* VMoWSi3C6 (P3m1), 2 + 2 superlattice: HSE (remark: doubtful: it includes the strain energy of another functional's geometry) formation energy 0.20 eV/atom
* MoNbS4 (#160), 1 + 1 superlattice: GFN1-xTB (tight binding) density of electronic states g(E) within roughly 0.4 eV on either side of the Fermi level 0.454 states/eV per atom
* TiTe (titanium monotelluride) (#187): r²SCAN spectral reflectance at 589 nm 45.02 %, refractive index at 589 nm 3.444, k at 589 nm 2.304, refractive index at 193 nm 1.704, k at 193 nm 1.927
* CuInRbKCl6 (#166), 2 + 2 superlattice: r²SCAN average volume per atom 25.5 Å^3/atom
* InHg2LiS4 (#82): MACE-MPA-0 (machine-learned potential) bulk modulus K 40 GPa
* Zn2Ga2O5 (R3m): r²SCAN average volume per atom 11.0 Å^3/atom
* MnCrAs2 (#31): HSE12 calculated energy band gap 0.00 eV
* GaYGe2 (#123): TM density of electronic states g(E) within roughly 0.4 eV on either side of the Fermi level 0.385 states/eV per atom